[MACE-MPA-0 (machine-learned potential)] NaCl-type LaSe, (110) surface, 12.7 Å thick film: surface formation energy = 0.8 J m-2
[r2SCAN] PbSbAsO6 [P312, #149], (11-20) surface, 10.4 Å thick film (remark: doubtful: it includes the strain energy of another functional's geometry): surface formation energy = 0.9 J m-2
[SevenNet-0 (machine-learned potential)] TaNO [C2/m], (001) surface, 6.4 Å film: surface formation energy = 1.0 J m-2
[LDA+U] TiGeO4 [Cmmm, #65], (010) surface, 6.4 Å thick film (remark: doubtful: it includes the strain energy of another functional's geometry): surface formation energy = 1.2 J m-2
[SCAN] PbSnSeTe [R3m, #160], (11-20) surface, 4.4 Å thick film (remark: doubtful: it includes the strain energy of another functional's geometry): surface formation energy = 0.2 J m-2
[MACE-MPA-0 (machine-learned potential)] AgO [P4_2/mmc, #131], (101) surface, 8.3 Å thick film: surface formation energy = 0.4 J m-2
[MACE-MPA-0 (machine-learned potential)] HfZrN2 [P4/mmm, #123], (110) surface, 6.8 Å thick film: surface formation energy = 1.4 J m-2
[PBE+D4] wurtzite InP [P63mc], (11-20) surface, 4.1 Å film (remark: doubtful: it includes the strain energy of another functional's geometry): surface formation energy = 0.7 J m-2 [lab value: InP (F-43m): surface energy 0.86 J/m² (single crystal, (110) face, indentation bend fracture)]
[spline MEAM (force field)] bcc Mo, (111) surface, 4.5 Å thick film: surface formation energy = 3.2 J m-2 [lab value: Mo (Im-3m): mean surface energy 1.96 J/m² (solid at melting point)]
[PBEsol] trirutile FeTa2O6, (100) surface, 9.6 Å thick film: surface formation energy = 1.1 J m-2
[LDA] SrZn2N2 [P-3m1, #164], (11-20) surface, 5.4 Å thick film (remark: doubtful: it includes the strain energy of another functional's geometry): surface formation energy = 1.4 J m-2
[revPBE] wurtzite GaP [P6_3mc, #186], (11-20) surface, 7.8 Å thick film: surface formation energy = 0.5 J m-2 [lab value: GaP (F-43m): surface energy 2 J/m² (single crystal, (111) face, indentation bend fracture)]
[PET-OMat-S (machine-learned potential)] HfTaC2 [P4/mmm, #123], (110) surface, 9.0 Å thick film: surface formation energy = 1.4 J m-2
[LDA] Ti4VN5 [Immm], (001) surface, 14.8 Å film (remark: doubtful: it includes the strain energy of another functional's geometry): surface formation energy = 3.2 J m-2
[PBEsol] NiAs-type MoN [P6_3/mmc, #194], (10-10) surface, 5.0 Å thick film: surface formation energy = 1.1 J m-2
[MACE-MPA-0 (machine-learned potential)] Ta2N [I4_1/amd, #141], (110) surface, 7.7 Å thick film: surface formation energy = 2.3 J m-2
[PET-OMat-S (machine-learned potential)] BaCuNiAs2 [I-4m2, #119], (100) surface, 4.2 Å thick film: surface formation energy = 0.5 J m-2
[EAM (force field)] CoCu [P-6m2, #187], (11-20) surface, 6.2 Å thick film: surface formation energy = 2.0 J m-2
[LDA] E-phase TiNiSi, (100) surface, 6.1 Å thick film (remark: doubtful: it includes the strain energy of another functional's geometry): surface formation energy = 3.0 J m-2
[PBE] YScInN3 [I4mm, #107], (110) surface, 4.7 Å thick film: surface formation energy = 0.8 J m-2
[PBEsol] CrSi2 [I4/mmm, #139], (110) surface, 8.7 Å thick film (remark: doubtful): surface formation energy = 2.3 J m-2
[PET-OMAD-S+D3(BJ) (machine-learned potential)] Cd5Se4Te [I-4m2], (100) surface, 4.5 Å film: surface formation energy = 0.5 J m-2
[LDA] L12 PtNi3 [Pm-3m], (111) surface, 4.2 Å film (remark: doubtful: it includes the strain energy of another functional's geometry): surface formation energy = 2.7 J m-2
[revPBE+D3(BJ)] AgAl [P-6m2, #187], (11-20) surface, 8.8 Å thick film (remark: doubtful: it includes the strain energy of another functional's geometry): surface formation energy = 1.7 J m-2
[PBE] AlTaO4 [C2/m, #12], (001) surface, 12.4 Å thick film: surface formation energy = 0.7 J m-2
[LDA] zinc-blende InAs, (110) surface, 10.9 Å thick film (remark: doubtful: it includes the strain energy of another functional's geometry): surface formation energy = 0.6 J m-2 [lab value: surface energy 0.43 J/m² (single crystal, (110) face, indentation)]
[SevenNet-l3i5 (machine-learned potential)] Ir2GeSi [P2_1, #4], (100) surface, 14.5 Å thick film: surface formation energy = 1.0 J m-2
[PET-MAD-S 1.6+D3(BJ) (machine-learned potential)] rock-salt KCl [Fm-3m], (110) surface, 9.0 Å film: surface formation energy = 0.4 J m-2 [lab value: KCl (Fm-3m): surface energy 0.11 J/m² (298 K)]
[r2SCAN] Ag2CuSn [Pmn21], (100) surface, 9.5 Å film (remark: doubtful: it includes the strain energy of another functional's geometry): surface formation energy = 0.7 J m-2
[PBEsol] Ru3Al [Immm, #71], (010) surface, 8.6 Å thick film: surface formation energy = 2.1 J m-2
[PBEsol] TiGeSi [C2/c, #15], (001) surface, 10.8 Å thick film: surface formation energy = 1.9 J m-2
[PBEsol+D3] zinc-blende GaN [F-43m, #216], (110) surface, 11.1 Å thick film (remark: doubtful: it includes the strain energy of another functional's geometry): surface formation energy = 2.3 J m-2